First-principles data

ScGa2AlN4 [Pmm2]
functional: N12
bulk modulus: 179 GPa

Ga3AlP2Sb2 [P3m1]
functional: DFT-PBEsol
bulk modulus: 64 GPa